formula, case, method, remark, "initial-state In 3d core-level shift (CLS) in binding energy vs. pristine bulk, mean over 2 atoms 3.6 Å from the defect centre [eV]", "initial-state Ga 2p core-level shift (CLS) in binding energy vs. pristine bulk, mean over 2 atoms 3.6 Å from the defect centre [eV]", initial-state Ga 2p core-level binding energy shift relative to the pristine crystal for an atom 4.6 Å from the defect center [eV], initial-state In 3d core-level binding energy shift relative to the pristine crystal for an atom 5.4 Å from the defect center [eV], "initial-state Ga 2p core-level shift (CLS) in binding energy vs. pristine bulk, mean over 2 atoms 5.4 Å from the defect centre [eV]"
CuAu-type InGaAs2, "defect pair of a zinc-on-gallium substitution and a silicon-on-indium substitution, In and Ga in alternate (001) planes (the real alloy is mostly random), charge 0", r2SCAN, "such values missed their lab check, which had only other elements; one k-point can split like atoms by about 0.3 eV", 0.01, 0.04, 0.12, 0.11, 0.16